First-principles data

PBE+D3 predicts that a two-dimensional structure of ITe has a CBM depth below vacuum of 4.3 eV.

PBEsol gives a two-dimensional structure of HfSSe a CBM depth below vacuum of 5.1 eV.

PBE gives a two-dimensional structure of SeSn (remark: doubtful: the cell's symmetry or starting geometry may have kept it from a lower structure) a CBM depth below vacuum of 3.6 eV.

rSCAN gives a two-dimensional structure of S2W a CBM depth below vacuum of 4.1 eV.

PBE predicts that a two-dimensional structure of ordered Bi2Se0.5Te2.5 (ΔL/L0 = +3.6% along the in-plane direction orthogonal to a shortest lattice vector, other dimensions clamped) has a CBM depth below vacuum of 4.8 eV.

r2SCAN+D3(BJ) gives a two-dimensional structure of Bi2Sb2Se3Te3 (in-plane εxx = εyy = +1.6%) a CBM depth below vacuum of 5.0 eV.

WC gives a two-dimensional structure of OPb a CBM depth below vacuum of 2.2 eV.

HSE06 predicts that a two-dimensional structure of ordered AlSe0.5S0.5 has a CBM depth below vacuum of 3.8 eV.

HSE06@PBE gives a two-dimensional structure of ordered MoS0.5Se1.5 (uniaxial strain εxx = +0.8%, x ∥ shortest lattice vector) (remark: doubtful) a CBM depth below vacuum of 3.3 eV.

r2SCAN gives a sheet of VCrCl6 (+0.5% uniaxial strain in its plane, at right angles to a shortest lattice vector) a CBM depth below vacuum of 5.8 eV.

r2SCAN gives a two-dimensional structure of PPbS3 a CBM depth below vacuum of 3.9 eV.

r2SCAN+rVV10 predicts that a two-dimensional structure of ordered GeTe0.75Se0.25 has a CBM depth below vacuum of 3.4 eV.

PBEsol predicts that a two-dimensional structure of Bi2SSeTe (in-plane εxx = εyy = +1.5%) (remark: doubtful) has a CBM depth below vacuum of 4.9 eV.

PBEsol gives a two-dimensional structure of GeSSe (in the unit cell of PtSSe) (remark: doubtful) a CBM depth below vacuum of 6.1 eV.

PBE gives a sheet of BiGe2SbS5 (remark: doubtful) a CBM depth below vacuum of 5.0 eV.

HSE06 predicts that a two-dimensional structure of BN has a CBM depth below vacuum of 1.0 eV.